DFT results

Q: What does vdW-DF2 give for adsorbed NH3 on bare Au(111) (molecular adsorbate, areal density 0.86 nm⁻²) (remark: the same calculation in r2SCAN+rVV10 missed its lab check; the real surface's reconstruction is left out)?
A: The E_ads (negative for stable adsorption) is -0.46 eV.

Q: What does RPBE + transition-state theory with r²SCAN vibrations give for niobium trialuminide (I4/mmm) (D0_22 phase at stoichiometry) (remark: the same calculation in r2SCAN missed its lab check on diffusion in compounds; leaves out a mechanism that could be faster; a lower path may exist)?
A: The activation energy for net-transport (non-tracer) diffusion of Al along the c axis at 300 °C is 2.92 eV, the log10 D_Al (cm²/s) at 100 °C, ∥ c, net transport, not tracer is -40.2, the log10 D_Al (cm²/s) at 300 °C, ∥ c, net transport, not tracer is -26.4 and the log10 D_Al (cm²/s) at 400 °C, ∥ c, net transport, not tracer is -22.6.

Q: What does PBEsol give for tellurium-doped Hf0.5Zr0.5O2 in the polar Pca2_1 phase, Te on 3.12% of cation sites (zero stress, single Zr16Hf15TeO64 SQS, homogeneous polarization switching via Pbcm, O ions crossing the cation planes) (remark: the same calculation in r2SCAN+rVV10 missed its lab check; real films switch at far lower fields)?
A: The intrinsic coercive field for forward switching, from the steepest slope of the energy path is 16.8 MV/cm and the E_c,int from the path's maximum slope, backward direction is 16.3 MV/cm.

Task: estimate the HSE06-D3//r²SCAN+rVV10 result for SiH(NMe2)3 adsorbed on amorphous Si3N4 with 4.3 NH2 and 4.3 NH per nm² (molecular adsorbate, areal density 0.86 nm⁻²) (remark: not checked against measurements; one small patch, and a learned potential made the glass; the surface is metastable, as it has a lower form).
Answer: E_ads (negative for stable adsorption) -0.93 eV

Q: What does LAK on r²SCAN geometries give for Nb-doped InGaZnO4 (R3m, 25% of In sites substituted, 3.1×10²¹ cm⁻³) (crystal with Ga and Zn in separate layers, periodic array of neutral dopants, at the undoped r2SCAN lattice, site symmetry 3m, no spin-orbit coupling) (remark: not checked against measurements; another form is close in energy, and other methods may prefer it; its carriers are neither clearly free nor bound)?
A: The mean energy of the majority-spin Nb d level in the conduction band (above the valence band edge) is 3.18 eV, the bottom of the majority-spin Nb d level in the conduction band (above the valence band edge) is 2.35 eV, the top of the majority-spin Nb d level in the conduction band (above the valence band edge) is 3.65 eV, the filling of the majority-spin Nb d level in the conduction band is 53 % and the share on Nb of the majority-spin Nb d level in the conduction band is 76 %.

Task: estimate the ωB97M-V/C-PCM//B3LYP-D4 with no outer waters and a literature proton hydration energy result for the reaction [TiO(C2H5NO2)(H2O)4]²⁺ ⇌ [Ti(C2H5NO2)(OH)3(H2O)2]⁺ + H⁺ in aqueous solution (ligand, in any protonation state: glycinate) (remark: the same calculation in ωB97M-V/SMD missed its lab check).
Answer: negative base-10 logarithm of the acid dissociation constant at 25 °C -9.6

Q: What does PBE0-D3(BJ)/SMD//B3LYP-D4 give for Al-N cleavage by OH⁻(aq) in a model of AlN in alkali (cluster: [Al(OH)3-NH2]⁻) (extra explicit H2O: 3, etchant: 1 mol/L, reaction type: hydrolysis) (remark: this method missed its lab check; continuum solvation is poor at so high a charge; includes the metal's uptake of water; the metal may hold too few waters)?
A: The Gibbs energy change ΔG for forming the prereaction complex from the separated reactants at 25 °C is -6.1 kJ mol⁻¹, the free energy barrier to Al–N bond breaking measured from the isolated reactants at 25 °C is 1.6 kJ mol⁻¹ and the G(product complex) − G(separated reactants) at 25 °C is -27.5 kJ mol⁻¹.

Task: estimate the PBE0-D3(BJ)//ωB97X-D3(BJ) result for the gas-phase dissociative ionization e⁻ + Sn(nBu)Cl3 → SnCl3 + nBu⁺ (rearranged) + 2 e⁻ (remark: not checked against measurements).
Answer: reaction threshold energy from thermochemistry at 0 K 9.77 eV

Task: estimate the r2SCAN result for a Zn atom (bonded to 4 O; 3.76 Å from the defect) at an O vacancy (charge 0; the missing O was bonded to 1 In, 1 Ga and 2 Zn; nearest metals Ga at 1.6 Å, Zn at 1.7 Å, In at 2.4 Å, Zn at 2.6 Å and Zn at 3.3 Å) in amorphous In-Ga-Zn-O (In:Ga:Zn = 1:1:4) (remark: such values missed their lab check; a learned potential made the glass).
Answer: ⁶⁷Zn quadrupolar coupling constant C_Q -18.0 MHz and quadrupole asymmetry parameter η 0.39

Q: What does transition-state theory on r²SCAN+rVV10 give for the reaction O-H* + Ru(acac)3 → O-Ru(acac)2* + Hacac (Ru(acac)3 = tris(acetylacetonato)ruthenium) at a full inhibitor layer of (dimethylamino)trimethylsilane (bound by SiMe3(NMe2) + H* → SiC3H9* + C2H7N; 0.7 per nm²) on SiOCH model surface of methylated a-SiO2 (2.8 Si-CH3/nm², 1.4 OH/nm²) (cell footprint 1.45 nm², gas pressure set to 10 Pa) (remark: not checked against measurements; an unconfirmed saddle; crowded by its periodic images; one patch of a glass that a learned potential made; the separated products may be too high; the slab may have a lower form; with estimated vibrations)?
A: The log10(net TOF / s⁻¹) at 150 °C, without competing reactions is -16.0, the log10(net TOF / s⁻¹) at 250 °C, without competing reactions is -13.0 and the log10(net TOF / s⁻¹) at 350 °C, without competing reactions is -11.1.

Task: estimate the r²SCAN-D4//ωB97X-D3(BJ) result for the gas-phase dissociative electron attachment e⁻ + TaF2Cl3 → TaF2Cl2 + Cl⁻ (remark: not checked against measurements).
Answer: reaction threshold energy from thermochemistry at 0 K 0.58 eV

Q: What does RPBE at r²SCAN's lattice give for O on N's site in Si2N2O (Cmc21) (charge +1, C1 symmetry, atom: the defect's O, with 3 Si as neighbours)?
A: The Einstein frequency along the stiffest axis (all other atoms fixed) is 635 1/cm.